First-principles data

Ba3C3N3Rh (P63/m), point defect Al_C, substituted fraction x = 1/12; HLE16 (remark: doubtful); net spin magnetization integrated over the cell 1.002 Bohr magnetons
intermetallic Hf2CoNi6(001) surface (C2/m), 5.9 Å thin film; DFT-r2SCAN; surface energy σ 2.41 J m⁻²